- amorphous Ca0.7Nb0.3O1.45 on InGaP2: dielectric-dependent PBE0 (remark: a learned potential made the glass; this method failed its lab check) calculated insulator gap 5.904 eV
- GaN/a-CaSiO3 interface: dielectric-dependent PBE0 (remark: a learned potential made the glass) calculated insulator gap 7.343 eV
- monolayer WSe2/a-Sc0.6Ga0.4O1.5 interface: dielectric-dependent PBE0 (remark: a learned potential made the glass; this method failed its lab check) calculated insulator gap 5.424 eV
- InGaP2/a-ZrO2 interface: dielectric-dependent PBE0 (remark: a learned potential made the glass; this method failed its lab check) calculated insulator gap 5.448 eV
- amorphous Ti0.9Al0.1O1.95 on 4H-SiC: dielectric-dependent PBE0 (remark: a learned potential made the glass) calculated insulator gap 4.752 eV
- amorphous Ga0.8Hf0.2O1.6 on monolayer WSe2: dielectric-dependent PBE0 (remark: a learned potential made the glass; this method failed its lab check) calculated insulator gap 5.075 eV
- amorphous HfZnO3 on Si: dielectric-dependent PBE0 (remark: a learned potential made the glass; this method failed its lab check) calculated insulator gap 5.010 eV
- amorphous Lu1O1.29N0.14 on monolayer MoS2: dielectric-dependent PBE0 (remark: a learned potential made the glass; this method failed its lab check) calculated insulator gap 4.170 eV
- 4H-SiC/a-Ti0.9Si0.1O2 interface: dielectric-dependent PBE0 (remark: a learned potential made the glass) calculated insulator gap 5.001 eV
- GaN/a-Hf0.8Al0.2O1.9 interface: dielectric-dependent PBE0 (remark: a learned potential made the glass) calculated insulator gap 6.390 eV
- 4H-SiC/a-Al0.5Si0.5O1.27N0.32 interface: dielectric-dependent PBE0 (remark: a learned potential made the glass) calculated insulator gap 6.892 eV
- monolayer MoS2/a-B0.7Hf0.3ON0.43 interface: dielectric-dependent PBE0 (remark: a learned potential made the glass; this method failed its lab check) calculated insulator gap 6.426 eV
- monolayer WS2/a-Hf0.8Y0.2O1.16N0.5 interface: dielectric-dependent PBE0 (remark: a learned potential made the glass; this method failed its lab check) calculated insulator gap 4.269 eV
- amorphous GaScO3 on monolayer WSe2: dielectric-dependent PBE0 (remark: a learned potential made the glass; this method failed its lab check) calculated insulator gap 5.430 eV
- GaAs/a-Zr0.6Hf0.4O2 interface: dielectric-dependent PBE0 (remark: a learned potential made the glass; this method failed its lab check) calculated insulator gap 5.633 eV
- amorphous Y0.7La0.3O1.5 on GaN: dielectric-dependent PBE0 (remark: a learned potential made the glass) calculated insulator gap 5.429 eV